Within HSE, the trirutile-type MgTa2O6(100) surface (3 O termination above MgTa2, from the bulk band edges) is found to have a valence band maximum below the vacuum level of 9.06 eV.
Within HSE, the (111) surface of PtIn6Ga2O8 [Fm-3m] (ending in 3 O over In3Ga, from the bulk band edges) is found to have a valence band maximum below the vacuum level of 5.72 eV.